{"formula": "Cr9CoB6", "sg": "I4/m", "xc": "r2SCAN", "largest local moment [μ_B]": 1.56, "J_s [T]": 0.00, "spin polarization ratio at the Fermi energy (absolute value) [%]": 0.00, "energy advantage of parallel spin alignment over the best alternative arrangement [meV per magnetic atom]": -21}
{"formula": "BaV3O8", "sg": "P2_1/m", "xc": "r2SCAN+U", "largest local moment [μ_B]": 0.68, "J_s [T]": 0.00, "energy advantage of parallel spin alignment over the best alternative arrangement [meV per magnetic atom]": -2}
{"formula": "La3SnSi", "sg": "I4/mcm", "xc": "r2SCAN+rVV10", "remark": "the magnetic order is undecided", "largest local moment [μ_B]": 0.20, "J_s [T]": 0.04, "spin polarization ratio at the Fermi energy (absolute value) [%]": 7, "energy advantage of parallel spin alignment over the best alternative arrangement [meV per magnetic atom]": 2}
{"formula": "Fe7Co24Pd", "sg": "Pm-3m", "xc": "r2SCAN", "largest local moment [μ_B]": 2.94, "J_s [T]": 2.06, "spin polarization ratio at the Fermi energy (absolute value) [%]": 63, "energy advantage of parallel spin alignment over the best alternative arrangement [meV per magnetic atom]": 150}
{"formula": "Mn2SiO4", "sg": "Pnma", "xc": "r2SCAN+U+rVV10", "largest local moment [μ_B]": 4.25, "J_s [T]": 0.00, "energy advantage of parallel spin alignment over the best alternative arrangement [meV per magnetic atom]": -25, "experiment": "ordered moment 2.56 μB (tephroite, single crystal, for Mn, 20 K, M1 site, antiferromagnetic component, in applied magnetic field, polarized neutron diffraction)"}
{"formula": "L12 Fe3Ni", "sg": "Pm-3m", "xc": "r2SCAN", "largest local moment [μ_B]": 2.94, "J_s [T]": 2.29, "spin polarization ratio at the Fermi energy (absolute value) [%]": 74, "energy advantage of parallel spin alignment over the best alternative arrangement [meV per magnetic atom]": 110}
{"formula": "GdTh5", "sg": "Cmmm", "xc": "r2SCAN", "largest local moment [μ_B]": 7.41, "J_s [T]": 0.00, "spin polarization ratio at the Fermi energy (absolute value) [%]": 0.00, "energy advantage of parallel spin alignment over the best alternative arrangement [meV per magnetic atom]": -24}
{"formula": "CrTeBr", "sg": "Pmmn", "xc": "r2SCAN+rVV10", "remark": "the magnetic order is undecided", "largest local moment [μ_B]": 3.06, "J_s [T]": 0.45, "spin polarization ratio at the Fermi energy (absolute value) [%]": 66, "energy advantage of parallel spin alignment over the best alternative arrangement [meV per magnetic atom]": 1}
{"formula": "Ca2MnF6", "sg": "P42/mnm", "xc": "r2SCAN+U", "remark": "the magnetic order is undecided", "largest local moment [μ_B]": 4.29, "J_s [T]": 0.43, "energy advantage of parallel spin alignment over the best alternative arrangement [meV per magnetic atom]": 0.0}
{"formula": "Lu7TiTa8O32", "sg": "C2", "xc": "r2SCANh", "remark": "the magnetic order is undecided", "largest local moment [μ_B]": 0.71, "J_s [T]": 0.02}
{"formula": "Co3Ge4", "sg": "C2/m", "xc": "r2SCAN", "largest local moment [μ_B]": 1.36, "J_s [T]": 0.00, "spin polarization ratio at the Fermi energy (absolute value) [%]": 0.00, "energy advantage of parallel spin alignment over the best alternative arrangement [meV per magnetic atom]": -31}
{"formula": "Bi8Ir7SiO32", "sg": "P1", "xc": "r2SCANh", "remark": "the magnetic order is undecided", "largest local moment [μ_B]": 0.79, "J_s [T]": 0.08}
{"formula": "VO", "sg": "Pmmn", "xc": "HSE06", "largest local moment [μ_B]": 2.16, "J_s [T]": 0.00, "energy advantage of parallel spin alignment over the best alternative arrangement [meV per magnetic atom]": -358}
{"formula": "GdNi2Sn2", "sg": "P4/nmm", "xc": "r2SCAN", "largest local moment [μ_B]": 7.13, "J_s [T]": 0.00, "spin polarization ratio at the Fermi energy (absolute value) [%]": 0.00, "energy advantage of parallel spin alignment over the best alternative arrangement [meV per magnetic atom]": -6}
{"formula": "Li32Ta31SiO64", "sg": "Cm", "xc": "r2SCAN", "remark": "the magnetic order is undecided", "largest local moment [μ_B]": 0.12, "J_s [T]": 0.01}
{"formula": "PuGe3", "sg": "Pm-3m", "xc": "r2SCAN", "largest local moment [μ_B]": 4.86, "J_s [T]": 0.00, "spin polarization ratio at the Fermi energy (absolute value) [%]": 0.00, "energy advantage of parallel spin alignment over the best alternative arrangement [meV per magnetic atom]": -123}
{"formula": "Sr3MnRuO7", "sg": "Cmcm", "xc": "r2SCAN", "largest local moment [μ_B]": 2.84, "J_s [T]": 0.00, "spin polarization ratio at the Fermi energy (absolute value) [%]": 0.00, "energy advantage of parallel spin alignment over the best alternative arrangement [meV per magnetic atom]": -42}
{"formula": "Cu15Mg8Ge8TaTe32", "sg": "I-4", "xc": "r2SCAN+rVV10", "remark": "the magnetic order is undecided", "largest local moment [μ_B]": 0.55, "J_s [T]": 0.00, "spin polarization ratio at the Fermi energy (absolute value) [%]": 0.00, "energy advantage of parallel spin alignment over the best alternative arrangement [meV per magnetic atom]": -1}
{"formula": "Zr2Fe3Al", "sg": "P6_3/mmc", "xc": "r2SCAN", "largest local moment [μ_B]": 2.33, "J_s [T]": 0.00, "spin polarization ratio at the Fermi energy (absolute value) [%]": 0.00, "energy advantage of parallel spin alignment over the best alternative arrangement [meV per magnetic atom]": -15}
{"formula": "Ag24NiP23S24", "sg": "Cm", "xc": "r2SCAN", "largest local moment [μ_B]": 0.45, "J_s [T]": 0.00, "energy advantage of parallel spin alignment over the best alternative arrangement [meV per magnetic atom]": -2}
{"formula": "FeIr", "sg": "Pm-3m", "xc": "r2SCAN", "largest local moment [μ_B]": 3.35, "J_s [T]": 0.00, "spin polarization ratio at the Fermi energy (absolute value) [%]": 0.00, "energy advantage of parallel spin alignment over the best alternative arrangement [meV per magnetic atom]": -138}
{"formula": "L12 VAl3", "xc": "r2SCAN", "largest local moment [μ_B]": 1.86, "J_s [T]": 0.00, "spin polarization ratio at the Fermi energy (absolute value) [%]": 0.00, "energy advantage of parallel spin alignment over the best alternative arrangement [meV per magnetic atom]": -4}
{"formula": "Ra4Co3O10", "sg": "P21/c", "xc": "r2SCAN", "largest local moment [μ_B]": 0.81, "J_s [T]": 0.00, "energy advantage of parallel spin alignment over the best alternative arrangement [meV per magnetic atom]": -65}
{"formula": "MgNiGeO4", "sg": "Imma", "xc": "r2SCAN+U", "largest local moment [μ_B]": 1.69, "J_s [T]": 0.00, "energy advantage of parallel spin alignment over the best alternative arrangement [meV per magnetic atom]": -8}